HSE06-D3(BJ)//r2SCAN+rVV10 gives the reaction O-[C3H9Si]* + MoO2(acac)2 → O-MoO(acac)2(O[C3H9Si])* (MoO2(acac)2 = bis(acetylacetonato)dioxomolybdenum) at a full inhibitor layer of (dimethylamino)trimethylsilane (bound by SiMe3(NMe2) + H* → SiC3H9* + C2H7N; 2.7 per nm²), less one molecule per cell, on a-Al2O3 with a surface OH coverage of 7.2 per nm² (in-plane cell area 1.11 nm²) (remark: not checked against measurements; an unconfirmed saddle; one patch of a glass that a learned potential made; the slab has a lower form) an apparent barrier (transition state vs. separated reactants) of 1.24 eV.